| Formula | Space group | Case | Method | Remark | Result |
|---|---|---|---|---|---|
| Pb₆ZnSTe₆ | R3m | - | DFT-r2SCAN | - | m_h* (harmonic average over directions) 0.627 m_e |
| KRb₃I₄ | Cmmm | - | DFT-r2SCAN | - | m_h* (harmonic average over directions) 1.185 m_e; arithmetic mean of the Voigt and Reuss shear moduli 5.75 GPa; Young's modulus (Voigt–Reuss–Hill average) 14.75 GPa; Poisson's ratio (Voigt–Reuss–Hill average) 0.283; aggregate compressional wave velocity V_P 2.368 km/s |
| Cs₃NbO₄ | Imm2 | biaxial ε_∥ = +1.5%, (001) plane | DFT-PBEsol | doubtful | m_h* (harmonic average over directions) 6.287 m_e |
| Na₂SrSe₂ | P3̄m1 | - | DFT-PBEsol | - | m_h* (harmonic average over directions) 1.280 m_e; arithmetic mean of the Voigt and Reuss shear moduli 19.61 GPa; Young's modulus (Voigt–Reuss–Hill average) 49.21 GPa; elastic stiffness coefficient c11 59.39 GPa; elastic stiffness coefficient c12 21.80 GPa |
| AlGaTeSSe | Pc | strained +1.12% in shear between [100] and [010] | GLLB-SC | - | m_h* (harmonic average over directions) 0.581 m_e |
| Ba₅N₂SeS | Cm | using the Sr₅N₂SeS cell parameters | HLE17 | doubtful | m_h* (harmonic average over directions) 1.595 m_e |
| Ca3Mg6Sb2NAs3 | P31m | - | DFT-r2SCAN | - | m_h* (harmonic average over directions) 0.465 m_e |
| hcp argon | P6₃/mmc | - | HSE06+D3 | doubtful | m_h* (harmonic average over directions) 3.769 m_e |